{"formula": "AgCuSn (100)", "sg": "I4/mmm, no. 139", "case": "slab thickness = 4.1 Å", "xc": "PET-OMAD-S (machine-learned potential)", "surface formation energy [J/m²]": 0.87}
{"formula": "BaSO4", "sg": "Pnma", "xc": "HSE12", "calculated minimum direct band gap [eV]": 8.672}
{"formula": "Ba3SrIn4P4", "sg": "I4mm, no. 107", "xc": "SCAN+rVV10", "density of states within about 0.4 eV of the Fermi energy [states/eV per atom]": 0.290}
{"formula": "ordered Sn0.375Ge0.375Si0.25", "sg": "R3m, no. 160", "case": "point defect V_Si (q = 0) (site 2 of 2), 32-atom host supercell", "xc": "r2SCAN", "remark": "doubtful: a label or description may not fit the structure that was computed", "density of states within about 0.4 eV of the Fermi energy [states/eV per atom]": 0.219}
{"formula": "InGaAlSb3", "sg": "Cm, no. 8", "case": "point defect Ga_In (q = 0), 36-atom host supercell", "xc": "r2SCAN", "average outward breathing displacement of the defect's nearest neighbours [angstrom]": -0.128, "largest host-atom relaxation distance [angstrom]": 0.142}
{"formula": "UPt3 (0001)", "sg": "P63/mmc, no. 194", "case": "slab thickness = 5.0 Å", "xc": "PBEsol+SOC", "remark": "doubtful", "electron work function [eV]": 4.60}
{"formula": "Mg2ScVO6", "sg": "R3, no. 146", "case": "point defect Vac_Sc (q = 0), 40-atom host supercell", "xc": "DD-RSH-CAM", "calculated max. energy gap near EF [eV]": 3.656, "calculated HOMO-LUMO gap [eV]": 3.656, "net spin magnetic moment per cell [μ_B]": 3, "highest spin moment of any atom [μ_B]": 0.712}
{"formula": "NiCuZnAl", "sg": "P4mm", "case": "neutral Cu vacancy, 32-atom cell, from the pure elements", "xc": "PBEsol", "E_form [eV]": 0.60}